DFT (r2SCAN) gives orthorhombic Ba3Ge2Si2 (No. 71) a V/N of 29.3 Å³ per atom.